Simulation summary

We ran r2SCAN+rVV10 on WMoTe3Se (space group P3m1) and found that its calculated least direct gap is 0.17 eV and its calculated band gap with spin-orbit coupling is 0.00 eV. When K2BaPaTe4 (space group P2/m) is calculated with HSE06, the calculated least direct gap is 2.03 eV. We ran GW (G0W0@r2SCAN) on P2TeO6F2 (space group P-3) and found that its calculated least direct gap is 6.25 eV, its quasiparticle weight at valence top is 0.80, its quasiparticle weight at conduction bottom is 0.83, its calculated band gap with spin-orbit coupling is 5.88 eV and its calculated least direct gap with spin-orbit coupling is 5.88 eV. When Cs3Cd2F7 (space group I4/mmm) is calculated with HSE06, the calculated least direct gap is 6.73 eV and the calculated band gap with spin-orbit coupling is 5.79 eV. When arsenopyrite-type AsFeTe is calculated with HSE06, the calculated least direct gap is 1.61 eV, the calculated band gap with spin-orbit coupling is 1.52 eV and the calculated least direct gap with spin-orbit coupling is 1.59 eV. We ran HSE06 on rhombohedral BaF3 (space group R-3m, no. 166) and found that its calculated least direct gap is 2.99 eV. We ran HSE06 on NaNbF6 (space group R-3) and found that its calculated least direct gap is 7.69 eV and its calculated band gap with spin-orbit coupling is 7.64 eV. We ran HSE06 on LiVCl4 (space group P-1) and found that its calculated least direct gap is 2.72 eV.